First-principles data

rock-salt NZr, C at the N position, 1 in 16
functional: AM05
density of states within about 0.4 eV of the Fermi level: 0.320 states/eV per atom